{"formula": "amorphous indium zinc oxide with an atomic In:Zn ratio of 1:3", "case": "In atom (bonded to 5 O; 3.65 Å from the defect) at interstitial H (charge -1; as H on metal; nearest metals In at 1.8 Å, Zn at 2.5 Å, Zn at 2.6 Å, Zn at 2.7 Å and Zn at 3.2 Å)", "xc": "LAK on r²SCAN geometries", "remark": "such values missed their lab check, which had only other elements; a learned potential made the glass; usually not the lowest form at this charge", "QCC C_Q for In-115 [MHz]": -131}
{"formula": "amorphous indium gallium zinc oxide with an atomic ratio of In:Ga:Zn = 3:2:1", "case": "In atom (bonded to 5 O and 1 H; to 6 O without the defect; 2.19 Å from the defect) at an O vacancy holding one H (charge -1; as H on metal; the missing O was bonded to 2 In and 1 Ga; nearest metals Ga at 1.9 Å, In at 2.3 Å, In at 2.3 Å, In at 3.3 Å and In at 3.5 Å)", "xc": "DFT (r2SCAN)", "remark": "such values missed their lab check, which had only other elements; a learned potential made the glass; it may ionize in a larger cell; metals trap two of the electrons, and in HSE06 such forms are almost never as stable as charge +1", "QCC C_Q for In-115 [MHz]": 169, "electric-field-gradient (EFG) asymmetry η": 0.73}
{"formula": "amorphous indium gallium zinc oxide with an atomic ratio of In:Ga:Zn = 3:1:1", "case": "In atom (bonded to 5 O; to 6 O without the defect; 2.58 Å from the defect) at an O vacancy holding one H (charge -1; as H on metal; the missing O was bonded to 4 In; nearest metals In at 2.2 Å, In at 2.3 Å, In at 2.5 Å, In at 2.6 Å and Ga at 3.5 Å)", "xc": "DFT (r2SCAN)", "remark": "such values missed their lab check, which had only other elements; a learned potential made the glass; it may ionize in a larger cell; metals trap two of the electrons, and in HSE06 such forms are almost never as stable as charge +1", "QCC C_Q for In-115 [MHz]": -181, "electric-field-gradient (EFG) asymmetry η": 0.79}
{"formula": "amorphous indium zinc oxide with an atomic In:Zn ratio of 5:1", "case": "In atom (bonded to 6 O; 3.29 Å from the defect) at interstitial H (charge -1; as H on metal; nearest metals In at 1.9 Å, In at 2.0 Å, In at 2.8 Å, Zn at 3.0 Å and In at 3.2 Å)", "xc": "LAK on r²SCAN geometries", "remark": "such values missed their lab check, which had only other elements; a learned potential made the glass; usually not the lowest form at this charge; includes a lasting rearrangement of the glass", "QCC C_Q for In-115 [MHz]": -131}
{"formula": "amorphous In-Ga-Zn oxide (In:Ga:Zn = 1:1:2)", "case": "In atom (bonded to 6 O at 2.11 to 2.39 Å), defect-free, quenched sample 7", "xc": "LAK on r²SCAN geometries", "remark": "such values missed their lab check, which had only other elements; a learned potential made the glass", "QCC C_Q for In-115 [MHz]": -131}
{"formula": "amorphous InGaZnO₄ cooled from the melt at 3 K/ps", "case": "In atom (bonded to 6 O; 3.53 Å from the defect) at an O vacancy (charge +2; the missing O was bonded to 2 In and 1 Ga; nearest metals In at 2.0 Å, Ga at 2.1 Å, Ga at 2.5 Å, In at 2.7 Å and Ga at 3.3 Å)", "xc": "HSE06 on r²SCAN geometries", "remark": "such values missed their lab check, which had only other elements; a learned potential made the glass", "QCC C_Q for In-115 [MHz]": -116}
{"formula": "amorphous indium zinc oxide with an atomic In:Zn ratio of 2:1", "case": "In atom (bonded to 6 O; to 5 O without the defect; 3.61 Å from the defect) at an O vacancy (charge 0; the missing O was bonded to 3 In and 1 Zn; nearest metals In at 1.2 Å, In at 2.2 Å, In at 2.4 Å, Zn at 2.6 Å and In at 3.6 Å)", "xc": "HSE06 on r²SCAN geometries", "remark": "such values missed their lab check, which had only other elements; a learned potential made the glass; it may ionize in a larger cell", "QCC C_Q for In-115 [MHz]": 144}
{"formula": "amorphous indium gallium zinc oxide with an atomic ratio of In:Ga:Zn = 2:1:2", "case": "In atom (bonded to 5 O; 3.66 Å from the defect) at interstitial H (charge +1; as a hydroxyl; nearest metals Ga at 2.4 Å, Zn at 2.4 Å, Ga at 2.9 Å, Zn at 3.0 Å and In at 3.3 Å)", "xc": "HSE06 on r²SCAN geometries", "remark": "such values missed their lab check, which had only other elements; a learned potential made the glass", "QCC C_Q for In-115 [MHz]": 131}
{"formula": "amorphous indium gallium zinc oxide with an atomic ratio of In:Ga:Zn = 1:1:4", "case": "In atom (bonded to 5 O and 1 H; to 5 O without the defect; 1.88 Å from the defect) at an O vacancy holding one H (charge -1; as H on metal; the missing O was bonded to 1 In and 2 Zn; nearest metals Zn at 1.6 Å, Zn at 1.8 Å, In at 1.8 Å, In at 2.8 Å and Zn at 2.8 Å)", "xc": "LAK on r²SCAN geometries", "remark": "such values missed their lab check, which had only other elements; a learned potential made the glass; metals trap two of the electrons, and in HSE06 such forms are almost never as stable as charge +1", "QCC C_Q for In-115 [MHz]": 244}
{"formula": "amorphous In-Ga oxide (In:Ga = 2:1)", "case": "In atom (bonded to 6 O at 2.17 to 2.45 Å), defect-free, quenched sample 7", "xc": "r²SCAN with semicore states", "remark": "such values missed their lab check, which had only other elements; a learned potential made the glass; the sign means little, as η is near 1", "QCC C_Q for In-115 [MHz]": -216}
{"formula": "amorphous indium gallium zinc oxide with an atomic ratio of In:Ga:Zn = 5:1:6", "case": "In atom (bonded to 5 O; to 6 O without the defect; 2.33 Å from the defect) at an O vacancy (charge +2; the missing O was bonded to 3 In; nearest metals In at 2.1 Å, In at 2.3 Å, In at 2.4 Å, In at 3.0 Å and In at 3.2 Å)", "xc": "HSE06 on r²SCAN geometries", "remark": "such values missed their lab check, which had only other elements; a learned potential made the glass", "QCC C_Q for In-115 [MHz]": -260}
{"formula": "amorphous indium gallium zinc oxide with an atomic ratio of In:Ga:Zn = 2:3:1", "case": "In atom (bonded to 6 O; 3.69 Å from the defect) at an O vacancy (charge +2; the missing O was bonded to 1 In and 2 Ga; nearest metals Ga at 1.9 Å, In at 2.0 Å, Ga at 2.2 Å, In at 2.9 Å and Ga at 3.6 Å)", "xc": "DFT (r2SCAN)", "remark": "such values missed their lab check, which had only other elements; a learned potential made the glass; includes a lasting rearrangement of the glass; the sign means little, as η is near 1", "QCC C_Q for In-115 [MHz]": 94, "electric-field-gradient (EFG) asymmetry η": 0.90}
{"formula": "amorphous indium gallium zinc oxide with an atomic ratio of In:Ga:Zn = 10:1:1", "case": "In atom (bonded to 6 O; 3.49 Å from the defect) at interstitial H (charge -1; as H on metal; nearest metals In at 1.8 Å, Zn at 2.7 Å, In at 2.9 Å, In at 3.3 Å and Ga at 3.3 Å)", "xc": "LAK on r²SCAN geometries", "remark": "such values missed their lab check, which had only other elements; a learned potential made the glass; the structure isn't a minimum in HSE06; usually not the lowest form at this charge", "QCC C_Q for In-115 [MHz]": -393}
{"formula": "amorphous indium gallium oxide with an atomic In:Ga ratio of 3:1", "case": "In atom (bonded to 5 O at 2.06 to 2.25 Å), defect-free, melt-quenched sample 6", "xc": "r²SCAN with semicore states", "remark": "such values missed their lab check, which had only other elements; a learned potential made the glass", "QCC C_Q for In-115 [MHz]": 254}
{"formula": "amorphous indium gallium zinc oxide with an atomic ratio of In:Ga:Zn = 1:2:1", "case": "In atom (bonded to 5 O; 3.77 Å from the defect) at an O vacancy with one H 3.9 Å away (charge -1; as H on metal; the missing O was bonded to 1 In, 2 Ga and 1 Zn; the metals nearest to the vacant site are Ga at 1.8 Å, In at 2.0 Å, In at 2.2 Å, Zn at 2.5 Å and In at 3.2 Å)", "xc": "LAK on r²SCAN geometries", "remark": "such values missed their lab check, which had only other elements; a learned potential made the glass; the structure isn't a minimum in HSE06; metals trap two of the electrons, and in HSE06 such forms are almost never as stable as charge +1", "QCC C_Q for In-115 [MHz]": -249}
{"formula": "amorphous indium gallium zinc oxide with an atomic ratio of In:Ga:Zn = 2:1:3", "case": "In atom (with a share of the trapped electrons; neighbours O at 2.05, 2.15, 2.39 and 2.60 Å; nearest metal Zn at 2.55 Å; 3.89 Å from the defect) at an O vacancy holding one H (charge -1; as H on metal; the missing O was bonded to 3 In and 1 Zn; nearest metals In at 2.0 Å, Zn at 2.4 Å, In at 2.4 Å, In at 2.5 Å and Zn at 2.9 Å)", "xc": "HSE06 on r²SCAN geometries", "remark": "such values missed their lab check, which had only other elements; a learned potential made the glass; metals trap two of the electrons, and in HSE06 such forms are almost never as stable as charge +1; includes a lasting rearrangement of the glass; the sign means little, as η is near 1", "QCC C_Q for In-115 [MHz]": -447, "electric-field-gradient (EFG) asymmetry η": 0.94}
{"formula": "amorphous-phase In₂O₃", "case": "In atom (bonded to 6 O; 3.42 Å from the defect) at interstitial H (charge +1; as a hydroxyl; nearest metals In at 2.6 Å, In at 2.7 Å, In at 3.1 Å, In at 3.3 Å and In at 3.4 Å)", "xc": "HSE06 on r²SCAN geometries", "remark": "such values missed their lab check, which had only other elements; a learned potential made the glass; includes a lasting rearrangement of the glass", "QCC C_Q for In-115 [MHz]": 136}
{"formula": "amorphous In-Ga oxide (In:Ga = 1:1)", "case": "In atom (with a share of the trapped electrons; neighbours O at 2.13, 2.14, 2.24 and 2.35 Å; nearest metal In at 2.79 Å; 2.84 Å from the defect) at interstitial H (charge -1; as a hydroxyl; nearest metals Ga at 2.6 Å, In at 2.7 Å, In at 2.9 Å, In at 2.9 Å and Ga at 2.9 Å)", "xc": "LAK on r²SCAN geometries", "remark": "such values missed their lab check, which had only other elements; a learned potential made the glass; metals trap two of the electrons, and in HSE06 such forms are almost never as stable as charge +1", "QCC C_Q for In-115 [MHz]": -263, "electric-field-gradient (EFG) asymmetry η": 0.46}
{"formula": "amorphous indium zinc oxide with an atomic In:Zn ratio of 1:1", "case": "In atom (bonded to 5 O at 2.07 to 2.42 Å), defect-free, melt-quenched sample 7", "xc": "LAK on r²SCAN geometries", "remark": "such values missed their lab check, which had only other elements; a learned potential made the glass", "QCC C_Q for In-115 [MHz]": -181}
{"formula": "amorphous indium gallium oxide with an atomic In:Ga ratio of 1:5", "case": "In atom (bonded to 6 O at 2.04 to 2.46 Å), defect-free, melt-quenched sample 4", "xc": "r²SCAN with semicore states", "remark": "such values missed their lab check, which had only other elements; a learned potential made the glass", "QCC C_Q for In-115 [MHz]": -290}
{"formula": "amorphous indium gallium zinc oxide with an atomic ratio of In:Ga:Zn = 4:1:1", "case": "In atom (bonded to 5 O and 1 H; to 5 O without the defect; 2.29 Å from the defect) at an O vacancy holding one H (charge -1; as H on metal; the missing O was bonded to 3 In; nearest metals In at 2.0 Å, In at 2.1 Å, In at 2.3 Å, In at 3.1 Å and In at 3.3 Å)", "xc": "LAK on r²SCAN geometries", "remark": "such values missed their lab check, which had only other elements; a learned potential made the glass; metals trap two of the electrons, and in HSE06 such forms are almost never as stable as charge +1; includes a lasting rearrangement of the glass", "QCC C_Q for In-115 [MHz]": 221}
{"formula": "amorphous In-Zn oxide (In:Zn = 1:2)", "case": "In atom (bonded to 5 O at 2.07 to 2.20 Å), defect-free, quenched sample 4", "xc": "LAK on r²SCAN geometries", "remark": "such values missed their lab check, which had only other elements; a learned potential made the glass", "QCC C_Q for In-115 [MHz]": -209}
{"formula": "amorphous In-Ga-Zn oxide (In:Ga:Zn = 5:1:3)", "case": "In atom (bonded to 6 O at 2.09 to 2.35 Å), defect-free, quenched sample 6", "xc": "r²SCAN with semicore states", "remark": "such values missed their lab check, which had only other elements; a learned potential made the glass", "QCC C_Q for In-115 [MHz]": -256}